First-principles data

| Compound | Space group | System | Method | Result |
|---|---|---|---|---|
| Co2MnGe | P4/mmm | (111) surface plane, slab: large | r²SCAN | r²SCAN adsorption energy of O -0.291 eV |
| iron monoboride (FeB) | Cmcm | (111) surface plane, slab: large | r²SCAN | r²SCAN adsorption energy of O -0.74 eV |
| Fe8Al | I4/mmm | (110) surface, slab: large | r²SCAN | r²SCAN adsorption energy of O -1.22 eV; ΔE_OH* (r2SCAN) -1.37 eV; ΔE(O*) − ΔE(OH*) computed with r2SCAN 0.15 eV |
| MnFeGa | Pnma | (210) surface plane | r²SCAN | r²SCAN adsorption energy of O -0.757 eV |
| ScFe3Si2 | Pmmn | (312) surface plane, slab: large | r²SCAN | r²SCAN adsorption energy of O -1.895 eV |
| Ti3SiN | Cmcm | (130) surface plane | r²SCAN | r²SCAN adsorption energy of O -2.988 eV |
| CaCu5-type YFe5 | - | (0001) surface plane, slab: large | r²SCAN | r²SCAN adsorption energy of O -2.185 eV |
| Pt2InBi | P-6m2 | (10-10) surface plane | r²SCAN | r²SCAN adsorption energy of O 1.817 eV; ΔE_OOH* (r2SCAN) 3.65 eV; ΔE(O*) − ΔE(OOH*) computed with r2SCAN -1.83 eV |
| DyNi5P2 | Immm | (103) surface | r²SCAN | r²SCAN adsorption energy of O -0.77 eV; r²SCAN adsorption energy of N -0.11 eV; E_ads(N) − E_ads(O) (r2SCAN) 0.664 eV |
| ZrFeIr | Imma | (001) surface plane | r²SCAN | r²SCAN adsorption energy of O -2.37 eV; r²SCAN adsorption energy of N -1.83 eV; E_ads(N) − E_ads(O) (r2SCAN) 0.546 eV |
| ErNiSn | Pnma | (101) surface plane | r²SCAN | r²SCAN adsorption energy of O -2.32 eV; r²SCAN adsorption energy of C 2.07 eV; E_ads(C) − E_ads(O) (r2SCAN) 4.39 eV |
| Fe5Si2B | I4/mcm | (001) surface plane | r²SCAN | r²SCAN adsorption energy of O -0.57 eV; r²SCAN adsorption energy of N -0.94 eV; E_ads(N) − E_ads(O) (r2SCAN) -0.368 eV |